Simulation summary

[r²SCAN] LaSb2 in P4/nmm (remark: doubtful: it relaxed to a cell whose proportions differ from the given one's by over 8%): average volume per atom = 31.1 Å³ per atom
[PBEsol] BaYLiTe3 in Cmcm: m_h* (harmonic average over directions) = 0.358 mₑ, shear modulus (VRH average) = 19.69 GPa, Young's modulus (Voigt–Reuss–Hill average) = 50.10 GPa, Hill-averaged Poisson ratio = 0.272, longitudinal sound velocity v_l (polycrystalline) = 3.380 km s⁻¹
[LDA] Ag2Zn2F7 in C2/m (remark: doubtful: it includes the strain energy of another functional's geometry): ΔE_f = -1.84 eV/atom
[TM] LiLa2TaO6 in P21/c: average volume per atom = 12.7 Å³ per atom
[LDA] PtSeS in P2/m, P2/m order with 67% unlike pairs (remark: doubtful: it includes the strain energy of another functional's geometry): ΔE_f = -0.40 eV/atom
[r²SCAN] HfCuSi in P63/mmc: a-axis length = 3.978 Å, c lattice constant = 6.678 Å, calculated density = 9.805 g/cc, average nearest-neighbor distance = 2.477 Å
[r²SCAN-L] NbMo3S8 in Imm2 (remark: doubtful: it includes the strain energy of another functional's geometry): ΔE_f = -1.03 eV/atom
[Stillinger-Weber (force field)] 9R-ZnS: shear modulus (VRH average) = 22.19 GPa, Young's modulus (Voigt–Reuss–Hill average) = 60.89 GPa, elastic constant C11 = 111.1 GPa, elastic constant C12 = 64.98 GPa, elastic constant C13 = 62.96 GPa, elastic constant C33 = 110.8 GPa [experimental value: ZnS (phase not stated): Young's modulus = 74.5 GPa; ZnS (β, F-43m): shear modulus = 31.2 GPa]
[MACE-MPA-0 (machine-learned potential)] MnPd5Sb in P4/mmm: ΔE_f = -0.35 eV/atom
[PBEsol] Sc3InO in Pm-3m, +1% uniaxial strain along [111]: near-Fermi-level density of states (DOS, window half-width ≈ 0.2 eV) = 0.641 states/eV per atom, E_strained − E_unstrained = 0.883 meV per atom, uniaxial stress σ (positive in tension) = 1.735 GPa
[HSE06] GaAl3BP5 in R3m, +1% biaxial strain in the (10-10) plane: calculated E_g^dir = 1.792 eV
[MS-PBEl] C20H12N4NiS8 in P-1: magnetic moment = 0.02 μB/atom
[PET-OMAD-S (machine-learned potential)] ZnZr4In5 in P4/mmm: average volume per atom = 20.8 Å³ per atom
[r²SCAN] Ru2CoSn in F-43m, on the lattice of Fe2CoSn: magnetic moment = 1.05 μB/atom
[PET-OMAD-S+D3(BJ) (machine-learned potential)] Mg4WTe3O16 in C2: average volume per atom = 11.1 Å³ per atom
[r²SCAN+SOC] CaAg6Ga2 in P4/mmm: average volume per atom = 18.9 Å³ per atom
[r²SCAN] Cu8Ge in I4/mmm, at 5 GPa: calculated band gap E_g = 0.00 eV
[r²SCAN] GeBi2Se2Te2 in R-3m, at 6 GPa: volume change = -10.62 %
[vdW-DF-cx] MgZr3N in Pm-3m: average volume per atom = 18.2 Å³ per atom
[TPSS] NbMoW5 in Cm: near-Fermi-level density of states (DOS, window half-width ≈ 0.2 eV) = 0.413 states/eV per atom
[HSE06] Ta2IrAl5 in C2/m, +2.4% uniaxial strain along [010]: near-Fermi-level density of states (DOS, window half-width ≈ 0.2 eV) = 0.413 states/eV per atom, E_strained − E_unstrained = 6.598 meV per atom, uniaxial stress σ (positive in tension) = 5.335 GPa
[MACE-MPA-0 (machine-learned potential)] Cd5Be3S7Te in Cm, -2% uniaxial strain along [010]: E_strained − E_unstrained = 1.552 meV per atom, uniaxial stress σ (positive in tension) = -1.127 GPa
[HISS] Pd4NiCoSn2 in Pmmm: magnetic moment = 0.24 μB/atom
[MACE-MPA-0 (machine-learned potential)] RhSn2 in I4/mcm, -1% biaxial strain in the (001) plane: E_strained − E_unstrained = 3.045 meV per atom, half-trace of the in-plane stress tensor (compression negative) = -2.465 GPa